First-principles data

- Zn-Ti co-doped wurtzite GaN with 16.7% Zn and 16.7% Ti on the cation sites, film orientation (0001), 0% biaxial strain, Ga32Zn8Ti8N48 simulation cell, one quasi-random structure: r2SCAN+rVV10 mean basal-plane Born effective charge of N (⊥ c) -2.75 e, mean Z*_33 of N (3 ∥ c) -2.91 e